Computed values

rhombohedral RbIn2PuBr6 (R3) by r2SCAN+U => electrons per atom (filled shells, Pu 5f) 5.2, band centre from the valence band top (filled shells, Pu 5f) -0.91 eV, electrons per atom (filled shells, Br 4p) 5.4, band centre from the valence band top (filled shells, Br 4p) -2.32 eV
monoclinic Y3Ag4Ga2 (C2/m) by r2SCAN => electrons per atom (filled shells, Y 4d) 2.0, band centre from the Fermi level (filled shells, Y 4d) -2.15 eV, electrons per atom (filled shells, Ag 4d) 9.7, band centre from the Fermi level (filled shells, Ag 4d) -5.15 eV, electrons per atom (filled shells, Ga 4s) 1.3, band centre from the Fermi level (filled shells, Ga 4s) -6.44 eV